crystal, space group, case, theory, cell volume per atom [A^3/atom]
CuFeO(OH)F2, P1, -, r2SCAN+U+rVV10, 9.4
Li6Mn2O5F3, C2/m, -, r2SCAN+U, 8.3
Mg2InO4, Cm, -, r2SCAN meta-GGA, 11.1
AlNb4O10, P42/mnm, -, r2SCAN meta-GGA, 11.2
YRu(BO3)2, R-3, -, r2SCAN meta-GGA, 10.5
Nb3Mn20C6, Fm-3m, -, r2SCAN meta-GGA, 11.2
Ba3YInSb4, P21/c, no spin, r2SCAN meta-GGA, 39.1
ZrRu2O6, P-31m, -, r2SCAN meta-GGA, 11.4
ThCo2Si2, I4/mmm, -, r2SCAN meta-GGA, 15.7
ZnAl2SnO6, P-3m1, -, r2SCAN+rVV10, 11.1
FeAl2, Fddd, spin-paired calculation, r2SCAN meta-GGA, 12.5
YIF8, P-1, -, r2SCAN+rVV10, 14.1